Calculated properties

| Compound | Symmetry | System | Functional | Remark | Smallest-magnitude principal value of the ¹⁷O hyperfine tensor [MHz] | ¹⁷O principal hyperfine coupling constant (middle by magnitude) [MHz] | Oxygen-17 hyperfine interaction tensor eigenvalue farthest from zero [MHz] | Core correction A_1c to the ¹⁷O Fermi-contact hyperfine coupling [MHz] |
|---|---|---|---|---|---|---|---|---|
| HfSiO4 | I41/amd | Ti on Hf's site, charge -2, spin 1, about Cs symmetry, nucleus: O with 1 Si at 1.60 Å, 1 Hf at 2.05 Å and 1 Ti at 2.30 Å, 2.3 Å from the atom with the most spin, mean of 2 alike | HSE06 | - | -1.04 | -2.22 | -3.03 | 0.17 |
| rutile GeO2 | P42/mnm | Zn on Ge's site, charge +1, spin 3/2, about C2h symmetry, nucleus: O with 2 Ge at 1.84 to 1.89 Å and 1 Zn at 1.95 Å, 2.53 Å from the atom with the most spin, mean of 2 alike | HSE06 | - | -0.23 | 0.32 | -33.0 | 9.47 |
| α-quartz SiO2 | P3221 | Mg on Si's site next to interstitial Li, charge 0, spin 1/2, about C1 symmetry, nucleus: O with 2 Si at 1.59 to 1.63 Å, 2.53 Å from the atom with the most spin | HSE06 | - | 6.67 | 6.85 | -18.7 | 6.80 |
| beta-Ga2O3 | C2/m | Ca on Ga's site next to a vacancy of O, charge 0, spin 1/2, on the O site with 3 Ga at a mean 1.91 Å and the Ga site with 6 O at a mean 2.00 Å, about C1 symmetry, nucleus: O with 4 Ga at 1.86 to 2.07 Å, 1.86 Å from the atom with the most spin | HSE06 | this charge is never the stable one | -27.0 | -27.3 | -48.8 | 5.33 |
| IGZO | #10 | substitutional Rh on the Ga site (Rh_Ga), Ga and Zn ordered in rows, charge 0, spin 1, about Cs symmetry, nucleus: O with 1 Rh at 2.01 Å and 3 In at 2.21 to 2.24 Å, 2.01 Å from the atom with the most spin | HSE06 | - | -2.24 | 2.54 | -3.04 | 0.03 |
| α-alumina | - | Ru interstitial (Ru_i), charge 0, spin 1, about S6 symmetry, nucleus: O with 4 Al at 1.86 to 1.98 Å, 4.68 Å from the atom with the most spin, mean of 6 alike | HSE06 | the ground state is unsure | -1.39 | -1.40 | -2.08 | 0.08 |
| wurtzite zinc oxide | - | Ag–N complex (Ag_Zn–N_O), charge +3, spin 1/2, about Cs symmetry, nucleus: O with 1 N at 1.23 Å, 1.23 Å from the atom with the most spin | HSE06 | - | -17.6 | 34.8 | -116 | 54.2 |
| monoclinic zirconia | - | C–Si complex (C_O–Si_Zr), charge -1, spin 1/2, on the O site with 4 Zr at a mean 2.21 Å, about C1 symmetry, nucleus: O with 3 Zr at 2.03 to 2.13 Å, 2.71 Å from the atom with the most spin | HSE06 | this charge is never the stable one | -4.52 | -4.93 | -11.7 | 1.58 |
| baddeleyite-type hafnium oxide | - | Sn–Zr complex (Sn_Hf–Zr_Hf), charge -1, spin 1/2, about C1 symmetry, nucleus: O with 3 Hf at 2.12 to 2.19 Å and 1 Sn at 2.31 Å, 2.31 Å from the atom with the most spin | HSE06 | this charge is never the stable one | -92.6 | -92.9 | -129 | 8.44 |
| rutile titanium dioxide | #136 | substitutional Cr on the Ti site (Cr_Ti), charge -1, spin 3/2, about D2h symmetry, nucleus: O with 2 Ti at 1.89 to 1.94 Å and 1 Cr at 1.98 Å, 1.98 Å from the atom with the most spin, mean of 4 alike | HSE06 | - | 1.38 | 1.48 | 4.86 | -0.08 |
| ZrSiO4 | I41/amd | Y on Zr's site next to Y on Zr's site, charge -1, spin 1/2, about Cs symmetry, nucleus: O with 1 Si at 1.60 Å and 2 Zr at 2.15 to 2.30 Å, 2.65 Å from the atom with the most spin, mean of 2 alike | HSE06 | - | 5.79 | 6.01 | -20.2 | 7.11 |
| HZO | #7 | W–O complex (W_Hf–O_i), polar orthorhombic phase, Hf and Zr in alternate (001) planes, charge -1, spin 1/2, about C1 symmetry, nucleus: O with 1 W at 2.10 Å, 2 Zr at 2.22 to 2.38 Å and 1 Hf at 2.31 Å, 2.1 Å from the atom with the most spin | HSE06 | - | 5.53 | 6.21 | -9.98 | 2.37 |